Computed values

[r²SCAN+rVV10] one Cs atom on free-standing graphene with a six-atom hole (one ring) whose 6 rim atoms are replaced by N (remark: not checked against measurements; leaving the opening costs more): barrier to cross the sheet from its landing position = 0.57 eV
[scalar-relativistic CCSD(T)] neutral He atom interacting with a neutral Tc atom in vacuum, lowest electronic state found, classical scattering, repulsive part of the potential, vs. center-of-mass energy (remark: not checked against measurements): transport cross section at 100 eV = 1.56 Å², transport cross section at 300 eV = 0.802 Å², transport cross section at 1000 eV = 0.328 Å², transport cross section at 3000 eV = 0.115 Å²
[PBEsol at r²SCAN's lattice] quartz (SiO2) in P3221, P-O pair (P(Si)–O(i)), C1 geometry, q = +1: average P–O bond length over 4 bonds to the defect P = 1.546 Å, O-O bond distance at the defect site = 1.463 Å
[r²SCAN+rVV10 with HSE06 band edges] In3AlAs4 in P-43m, interstitial Si, an ordered alloy (remark: a lower state may be missing; the guest may have taken a host atom's site; an unsure finite-size correction): ZPL energy for electron capture by the +4 charge state = 0.59 eV, d_FC (electron capture, initial charge state +4) = 0.04 eV, full width at half maximum of the emission band at room temperature for electron capture at charge +4 = 0.11 eV
[HSE06 (partly with r²SCAN force constants) + T-matrix and Boltzmann transport] beta-Si3N4 in P63/m, Sb on Si's site, charge -1, Sb relaxed off the site, like an interstitial beside a vacancy, no free-carrier scattering, 1e20 defects/cm³, 300 K, relaxation-time approximation (remark: the same calculation in r2SCAN missed its lab check on dopants that give free carriers; the defect's scattering is probably a little low; this method makes the pure crystal's conductivity far too high): phonon frequency at 50% cumulative lattice thermal conductivity = 2.7 THz, phonon MFP Λ at κ_cum/κ_L = 50% = 120 nm
[LAK] IrSn4 in Ccce, r2SCAN structure, axes c < a < b: ballistic conductance per unit area across the (111) plane = 0.386 ×10¹⁵ S/m²
[r²SCAN] Cl substituting for W at the coincidence interface of tetragonal WSi2(110) with Si-terminated 3C-SiC(111), one solute per 0.71 nm² of interface, lattice-matched at 4:9 surface cells with a 0.2° twist, mismatch strain of -1.7% and -2.5% taken up by SiC (remark: not checked against measurements; an idealized interface, with no sites tried inside the SiC): bulk-to-free-surface segregation energy of a substitutional solute, bulk WSi2 to WSi2 fracture surface (negative ⇒ segregation favoured) = -6.95 eV
[PBEsol on HSE06 geometries] wurtzite AlN, P dopant on a N site, charge +3, spin 1/2, about C1 symmetry, nucleus: Al with 4 N at 1.87 to 1.91 Å, 4.98 Å from the atom with the most spin (remark: a lower, rearranged state exists): ∫(ρ↑ − ρ↓) dV over the atom's Voronoi cell = 0.008 electrons
[RPBE//r²SCAN+rVV10] sixfold-coordinated site on GaF3(01-12), reaction Ga* + 3 F* + Al(CH3)3(g) → Ga vacancy + GaF2(CH3)(g) + AlF(CH3)2(g) at a top Ga atom (originally bonded to 6 F), surface unit cell of 2.01 nm² (remark: r2SCAN+rVV10 missed its lab check on which materials etch): overall reaction energy per atom removed = 0.49 eV
[r²SCAN] NiSi in Pnma, free-standing 0.77 nm thick (100) film, 12 atomic layers, Si termination top and bottom, bulk-truncated d_12(Si–Ni) = 0.87 Å, ordered O adatoms (5.4 nm⁻²) on the top face only, 300 K, I ∥ [010], site-projected within atomic spheres: G_ads/G_total (ballistic, adsorbed O) = 3.0 %, relative contribution of atomic layer 1 from the top (silicon) to the ballistic conductance = 1.5 %, relative contribution of atomic layer 2 from the top (nickel) to the ballistic conductance = 17.2 %, relative contribution of atomic layer 3 from the top (nickel) to the ballistic conductance = 10.6 %, relative contribution of atomic layer 4 from the top (silicon) to the ballistic conductance = 4.0 %, relative contribution of atomic layer 5 from the top (silicon) to the ballistic conductance = 2.0 %
[optB88-vdW//rev-vdW-DF2] elementary step *MoO2F2 + *Si(CH3)3 → *MoO2F + *SiF(CH3)3 on the Mo(110) surface (remark: the same calculation in rev-vdW-DF2 missed its lab check; a lower minimum lies just before the saddle; only an estimate, as no saddle converged; further bonds break past the saddle): activation energy relative to the separately adsorbed reactants = 1.51 eV
[LDA on r²SCAN+rVV10 geometries] associated pair of B-on-Ga and Sc-on-Ga defects in wurtzite GaN, located at the 180° domain wall with wall plane (10-10), IDB* zigzag inversion boundary, net charge 0 on the defect, crystal coordinates (0.333, 0.667, 0) and (-0.333, 0.333, -0.5) in the non-polar parent cell, defect density on the wall 1 per 99 Å², wall moving as a whole flat front (remark: not checked against measurements): overall energy barrier for the domain wall to pass the defect, easier direction = 3.665 eV, maximum cumulative energy rise as the domain wall passes the defect, harder direction = 3.741 eV, E_b of the pristine domain wall (same wall area) = 3.459 eV